At the r2SCAN level, ScZr4N5 (space group I4/m) shows a shear modulus of 167 GPa and a Young's modulus of 411 GPa.

According to perturbation theory (r2SCAN), ScVO2(SeO3)2 (space group P2_1/c) has an electronic permittivity, as AMSET was given it of 3.6.

At the Boltzmann equation in r2SCAN level, BaCa2MgSi2O8 (space group P-3) shows a share of the lattice thermal conductivity that is tunnelling between modes at 300 K by the Boltzmann equation in r2SCAN of 12.57 %, a ratio of the best direction's lattice thermal conductivity to the worst's at 300 K by the Boltzmann equation in r2SCAN of 1.19, a lattice thermal conductivity in its worst direction at 300 K by the Boltzmann equation in r2SCAN of 3.20 W/(m K), a mean width of the phonons, as a share of their frequency, at 300 K by the Boltzmann equation in r2SCAN of 2.16 %, a mean lattice thermal conductivity at 300 K by the Boltzmann equation in r2SCAN of 3.40 W/(m K) and a mean lattice thermal conductivity in r2SCAN at 300 K in grains of 20 nm of 2.06 W/(m K).

At the r2SCAN level, a (100) slab of perovskite cadmium hafnate shows a surface energy of 1.33 J/m².

At the r2SCAN+U, from the elastic constants level, nickel orthogermanate (space group Fd-3m) shows a longitudinal sound speed of a polycrystal of 7.39 km/s, a shear sound speed of a polycrystal of 3.89 km/s and a Debye temperature from the elastic constants of 601 K. When Ni2GeO4 (Fd-3m) is measured, the longitudinal speed of sound is 7.14 km/s (spinel, polycrystal) and the transverse speed of sound is 3.93 km/s (spinel, polycrystal).

At the HSE06 level, Sr4V2O9 (space group P-3c1) shows a computed band gap of 3.51 eV.

According to r2SCAN+rVV10, a (0001) slab of ScTe2 (space group P-3m1) has a work function of 5.99 eV.

At the r2SCAN level, Sc5Se4S (space group I4/m) shows a volume of 19.9 Å³ per atom.